DFT results

r²SCAN+rVV10 run on C20H26N4NiO8 (P-1) finished: distance to the next valence band = 0.34 eV
DFT (r2SCAN) run on KSO3Cl (potassium chlorosulfonate) (Pnma) finished: distance to the next valence band = 0.00 eV
r²SCAN+rVV10 run on GaHCl2 (C2/c) finished: distance to the next valence band = 0.00 eV
DFT (r2SCAN) run on MgCo2S4 (Fd-3m) finished: distance to the next valence band = 0.00 eV
DFT (r2SCAN) run on Ba2ZrTiN4 (P4mm) finished: distance to the next valence band = 0.00 eV
r²SCAN+rVV10 run on HgGeSe (Pmn2_1) finished: distance to the next valence band = 0.13 eV
DFT (r2SCAN) run on V2BaCs2O7 (R-3m) finished: distance to the next valence band = 0.00 eV
DFT (r2SCAN) run on KC3O4N3 (C2/m) finished: distance to the next valence band = 1.11 eV
DFT (r2SCAN) run on RbBO2 (rubidium metaborate) (R-3c) finished: distance to the next valence band = 0.00 eV
DFT (r2SCAN) run on Ca2Mg(AsO4)2·2H2O (P21/c) finished: distance to the next valence band = 0.00 eV
r²SCAN+rVV10 run on Zn2HgMgSe4 (I-42m) finished: distance to the next valence band = 0.00 eV
r²SCAN+rVV10 run on C8H9Cl2NO4 (P-1) finished: distance to the next valence band = 0.00 eV
DFT (r2SCAN) run on HfBaN2 (I-42d) finished: distance to the next valence band = 0.00 eV
r²SCAN+rVV10 run on KFrS (P4/nmm) finished: distance to the next valence band = 0.00 eV
DFT (r2SCAN) run on TeO3 (tellurium(VI) oxide) (Pnma) finished: distance to the next valence band = 0.00 eV
DFT (r2SCAN) run on IrSr2KH8 (P-3m1) finished: distance to the next valence band = 2.30 eV
r²SCAN+rVV10 run on Al2SrSe2S2 (Cccm) finished: distance to the next valence band = 0.14 eV
DFT (r2SCAN) run on LiBaScSe3 (Cmcm) finished: distance to the next valence band = 0.06 eV
DFT (r2SCAN) run on Nb2AcLaO8 (I-4) finished: distance to the next valence band = 0.00 eV
r²SCAN+rVV10 run on C15H8N2OS (P2_1) finished: distance to the next valence band = 0.10 eV
r²SCAN+rVV10 run on Pb4GeS5 (I4) finished: distance to the next valence band = 0.58 eV
DFT (r2SCAN) run on BaZnF4 (Cmc21) finished: distance to the next valence band = 0.00 eV
DFT (r2SCAN) run on Hf7SrO15 (P-1) finished: distance to the next valence band = 0.07 eV
DFT (r2SCAN) run on B2S3 (Cc) finished: distance to the next valence band = 0.56 eV